Simulation summary

BLYP run on Ti2Nb2CN3 (P4mm) finished: density of states within about 0.2 eV of the Fermi level = 0.434 states/eV per atom
DFT-r2SCAN run on AgIr7 (P4/mmm), -1.5% biaxial strain in the (110) plane finished: density of states within about 0.2 eV of the Fermi level = 0.831 states/eV per atom, energy relative to the unstrained cell = 10.98 meV/atom, mean in-plane stress, positive in tension = -8.379 GPa
DFT-PBEsol run on BaGeAs2O8 (C2/m), -3% biaxial strain in the (001) plane finished: lowest optical phonon at the zone centre (negative if imaginary) = 68.06 cm⁻¹, mean electronic relative permittivity = 3.430, long-wavelength refractive index (mean over directions) = 1.852
DFT-HSE06 run on CuHfZn4 (P6/mmm) finished: density of states within about 0.2 eV of the Fermi level = 0.329 states/eV per atom
DFT-HSE06 run on NbPd8Pt2Ta (C2/m), +3% uniaxial strain along [100] finished: computed band gap = 0.00 eV
DFT-PBEsol run on AlO (Imm2) finished: computed band gap = 2.16 eV
PET-OMat-S+D3(BJ) (machine-learned potential) run on CdMg3SeTe3 (Amm2) finished: volume = 31.7 Å³ per atom
PBEsol+D3 run on BaBi2Sr2 (P-3m1) (remark: doubtful: it relaxed to a cell whose proportions differ from the given one's by over 8%) finished: lowest optical phonon at the zone centre (negative if imaginary) = 55.28 cm⁻¹
r2SCAN+D3(BJ) run on Al2NP (Pmc21), at 8 GPa finished: computed smallest direct gap = 1.194 eV
r2SCAN+D3(BJ) run on NaCl-type magnesium selenide, +3.6% uniaxial strain along [001], other dimensions held finished: lowest optical phonon at the zone centre (negative if imaginary) = 119.2 cm⁻¹, mean electronic relative permittivity = 5.757, long-wavelength refractive index (mean over directions) = 2.399, birefringence (extraordinary less ordinary index) = 0.019 [measured: unstrained MgSe (rock salt, Fm-3m): refractive index 2.44 (at 589 nm); unstrained MgSe (rock-salt, Fm-3m): electronic permittivity 5.95]
DFT-r2SCAN run on CdGaAsSe (R3m) finished: density = 5.471 g/cm³, mean distance to the nearest neighbour = 2.503 Å, lattice constant a = 4.116 Å, lattice constant c = 20.85 Å, mean distance from the Ga site to its 4 nearest neighbours = 2.481 Å
PET-MAD-S 1.6 (machine-learned potential) run on MgPbHgSnTe4 (P2/m) finished: bulk modulus = 43 GPa
DFT-HSE06 run on PtSiSn2Sr (I4mm), on the lattice of BaPtSn2Si finished: lowest optical phonon at the zone centre (negative if imaginary) = 79.93 cm⁻¹
DFT-PBEsol run on Al3Ga2N3P2 (R3m) (remark: without LO-TO splitting) finished: highest zone-center phonon frequency = 690 cm⁻¹
DFT-r2SCAN run on Ge5Si3 (P-4m2) finished: lowest optical phonon at the zone centre (negative if imaginary) = 77.76 cm⁻¹, mean lattice thermal conductivity at 300 K = 41.12 W/(m K), lattice thermal conductivity across the c axis at 300 K = 45.51 W/(m K), lattice thermal conductivity along the c axis at 300 K = 32.34 W/(m K), mean lattice thermal conductivity at 300 K with a single isotope of each element = 45.51 W/(m K)
DFT-PBEsol run on AlFeO6Sr2 (Fm-3m) (remark: not the ground state) finished: net magnetic moment = 0.30 μB per atom
DFT-HSE06 run on Mo2NbTa3W2 (Pmm2) finished: computed band gap = 0.00 eV
DFT-HSE06 run on AcCs2LaS2Se2 (P2/m) finished: density = 4.939 g/cm³, mean distance to the nearest neighbour = 3.142 Å, lattice constant a = 7.762 Å, lattice constant b = 4.474 Å, lattice constant c = 8.647 Å, β of the conventional cell = 107.1 °
DFT-PBEsol run on BZO (BaZrO3) (I4/mcm), +4.5% shear strain between [110] and [001] finished: static dielectric constant = 53.5 [measured: unstrained BaZrO3 (cubic perovskite, Pm-3m): static permittivity 43]
PET-OMAD-S (machine-learned potential) run on galena (lead sulphide) (Fm-3m) (remark: doubtful: it includes the strain energy of another functional's geometry) finished: formation energy = -0.53 eV per atom [measured: formation enthalpy -100 kJ/mol (298 K)]
PBEsol+D3(BJ) run on AlInSe4 (C2/m) (remark: doubtful: it includes the strain energy of another functional's geometry) finished: formation energy = -0.49 eV per atom
r2SCAN+rVV10 run on Mg2Pb3S5 (R-3m), -1% uniaxial strain along [1-100] finished: volume = 22.6 Å³ per atom
DFT-PBEsol run on Hg2MgS2Te2Zn (Fmm2) finished: bulk modulus = 50 GPa
PET-MAD-S 1.6 (machine-learned potential) run on WRh2Al (P4/mmm) finished: bulk modulus = 215 GPa